rVV10 run on CoPd₅I₂ [I4/mmm], two-dimensional structure, 1 monolayer finished: density of states within about 0.2 eV of the Fermi level = 1.177 states/eV per atom, spin polarisation near the Fermi level = -53.01 %, largest spin moment on one atom = 2.325 μB
PBEsol run on PdNiGe₂ [P2₁/m] finished: density of states within about 0.2 eV of the Fermi level = 0.368 states/eV per atom
optB88-vdW run on (001)-oriented RhSn surface [P2₁3], d_slab = 10.2 Å finished: density of states within about 0.2 eV of the Fermi level = 0.526 states/eV per atom
PBEsol run on W₂Mo₅ [R-3m] finished: density of states within about 0.2 eV of the Fermi level = 0.556 states/eV per atom
PBE run on (010)-oriented PdNiGeSi surface [P2₁/m], d_slab = 5.1 Å (remark: doubtful) finished: density of states within about 0.2 eV of the Fermi level = 0.410 states/eV per atom
LDA (VWN) run on HfSeTe [P3m1], sheet, 2 layers finished: density of states within about 0.2 eV of the Fermi level = 0.220 states/eV per atom
PBE run on (110)-oriented CoCuAs₄ surface [P-1], d_slab = 8.7 Å finished: density of states within about 0.2 eV of the Fermi level = 0.598 states/eV per atom
PBE run on (100)-oriented Ni₂AlBi surface [Pmn2₁], d_slab = 5.9 Å finished: density of states within about 0.2 eV of the Fermi level = 0.630 states/eV per atom